Simulation summary

PET-OMAD-S+D3(BJ) (machine-learned potential) run on Zn₃Cd₂Se₄Te (Imm2, No. 44), (001)-plane biaxial strain: -3% finished: volume = 24.3 Å³/atom
WC run on SrPbTi2O6 (P4/mmm), -3% uniaxial strain along [001] finished: calculated smallest direct gap = 1.948 eV